formula, case, functional, remark, result
β-Si3N4, "H_i diffusion, path: the lowest for long-range travel along one line, charge -1", PBEsol, not checked against measurements, "E_mig 0.70 eV; migration volume (positive if pressure raises the barrier) -4.8 Å3; strain derivative of the migration barrier for biaxial strain in the (001) plane (tensile positive) 197 meV/%; smallest signed change in migration barrier per unit tensile strain over all orientations, uniaxial stress along [100] 14 meV/%; max. dE_m/dε over orientations (uniaxial stress ∥ [100], tensile ε > 0) 96 meV/%"
w-AlN:B with B at 16.7% of cation sites, "zero external stress, random alloy modelled by one Al40B8N48 SQS", r2SCAN+rVV10, this method missed its lab check, ε_∞ perpendicular to c 4.34; electronic dielectric constant along [0001] 4.52